Computed values

Formula & Space group & measured & Method & Formation energy [eV/atom] \\
\hline
KScTe2 & R-3m & - & DFT (r2SCAN) & -1.49 \\
Hf3C2O & C2/m & - & DFT (r2SCAN) & -1.67 \\
AgAlCr4S8 & F-43m & - & hybrid DFT (HSE06) & -1.02 \\
WMoO4 & P21 & - & HSEsol & -2.00 \\
montebrasite (LiAl(PO4)(OH)) & - & - & DFT (r2SCAN) & -2.56 \\
thortveitite-type manganese pyrovanadate & - & - & hybrid DFT (HSE06) & -2.34 \\
Cu2Mn3TiS8 & R-3m & - & DFT (r2SCAN) & -0.93 \\
wurtzite-derived Mg2SbN3 & - & - & DFT (r2SCAN) & -0.53 \\
Mn3As2 & C2/m & - & DFT (r2SCAN) & -0.40 \\
Heusler Ni2ZnGe & - & - & DFT-PBEsol & -0.28 \\
Sr3AsP2 & P-62m & - & DFT (r2SCAN) & -1.25 \\
Fe2Al3 & I4/mmm & - & DFT (r2SCAN) & -0.20 \\
CaCu3Ru4O12 & Im-3 & - & DFT (r2SCAN) & -1.29 \\
VH2 & I4/mmm & - & DFT (r2SCAN) & -0.28 \\
MgMnO3 & R-3 & - & hybrid DFT (HSE06) & -2.17 \\
wurtzite gallium arsenide & - & GaAs (F-43m): formation enthalpy = -17 kcal/mol (298 K) & DFT (r2SCAN) & -0.44 \\